Computed values

MgO (Fm-3m), Bi on Mg's site, charge +3, no free-carrier scattering by HSE06 (partly with r2SCAN force constants) + T-matrix and Boltzmann transport (remark: the same calculation in r2SCAN missed its lab check on dopants that give free carriers; the defect's scattering is probably a little low) → concentration of defects at which the phonon thermal conductivity at 300 K falls by 10% 1.2e+19 per cm³, concentration of defects at which the phonon thermal conductivity at 300 K falls by 50% 1.6e+20 per cm³